[r2SCAN] Mg5Pt3 in I4/mcm: width of the hyperbolic region = 0.00 eV, average interband dielectric loss factor ε″ over the 800–2500 nm band = 42
[r2SCAN] Sc3AuZn2 in P-3m1: width of the hyperbolic region = 0.00 eV, average interband dielectric loss factor ε″ over the 800–2500 nm band = 20